DFT results

When a Cd substitutional on Ag (Cd_Ag) (next to 6 Ag and 6 Co) in Co5Ag2Cu [P3m1] (25% Cd) is calculated with AM05, the average DOS within approximately ±0.4 eV of the Fermi level is 0.916 states/eV per atom, the spin polarisation in the vicinity of the Fermi level is -59.83 %, the net spin magnetization integrated over the cell is 15.95 Bohr magnetons and the maximum local spin moment is 1.669 Bohr magnetons. We ran DFT (LDA) on a neutral missing Ru atom (v_Ru) (next to 9 Al, 4 Ni and 1 Ru) in Ru3NiAl6 [Amm2] (30-atom cell, from the pure elements) (remark: doubtful: it includes the strain energy of another functional's geometry) and found that its formation enthalpy is 1.7 eV. When Ir7SbSi10 [P1] (far pair) is calculated with SCAN+rVV10 (remark: doubtful: it includes the strain energy of another functional's geometry), the defect–defect interaction energy (negative if attractive) is -0.339 eV. We ran DFT-HSE06 on a Se substitutional on O (Se_O) in K2H6PbO6 [R-3] (1 in 24) and found that its calculated largest energy gap near the Fermi level is 2.530 eV and its calculated E_gap (HOMO-LUMO) is 2.530 eV. When the (110) ZrPdIn2 surface [P4/mmm] (4.5 Å film) is calculated with MVS, the WF is 4.1 eV. We ran SevenNet-l3i5 (machine-learned potential) on SrPb2SnO [P4/mmm] and found that its E_f is -0.8 eV atom⁻¹. We ran BEEF-vdW on Sr2Pd4BiSb [C2/c] and found that its average DOS within approximately ±0.4 eV of the Fermi level is 0.446 states/eV per atom. We ran DFT-PBEsol on CaMg4Ag2 [P42/mnm] (remark: without LO-TO splitting) and found that its highest Γ-point phonon frequency is 302 cm⁻¹.